First-principles data

Crystal; Space group; System; Functional; Result
AlBN2; Pc; -; HSE06; formation energy -1.17 eV per atom
InB4Sb5; Cm; Ge substituting for B (site 2 of 2), 1 in 12; r2SCAN+SOC; density of states within about 0.4 eV of the Fermi level 0.151 states/eV per atom